Computed values

SiC in P63mc, H_i at the (0001) single Shockley SF (4,2), polytype 6H, Zhdanov numbers along the outward normal of the Si face, net charge +1
functional: r2SCAN meta-GGA
remark: not checked against measurements
segregation energy (on the lowest site in or beside the fault, negative if bound, from the side of the polar fault on which the guest's energy is lower): 0.000 eV

GaN in P63mc, germanium on a nitrogen site at an I2-type (0001) stacking fault, charge state -1
functional: PBEsol on r2SCAN geometries
remark: not checked against measurements
segregation energy (on the site nearest the fault plane, negative if bound, from the side of the polar fault on which the guest's energy is lower): -0.001 eV
segregation energy (on the lowest site near the fault, negative if bound, from the side of the polar fault on which the guest's energy is lower): -0.031 eV

IrAl in Pm-3m, hafnium on an iridium site at an antiphase domain boundary lying on (110), 1/2[1-11] shift, after a sideways translation away from the ideal geometry
functional: RPBE on r2SCAN geometries
remark: not checked against measurements
segregation energy (on the site nearest the fault plane, negative if bound): -1.555 eV

AlP in F-43m, Fe_Al at the (111) intrinsic stacking fault, charge state 0
functional: PBEsol on r2SCAN geometries
remark: not checked against measurements
segregation energy (on the site nearest the fault plane, negative if bound): 0.011 eV
segregation energy (on the lowest site near the fault, negative if bound): -0.012 eV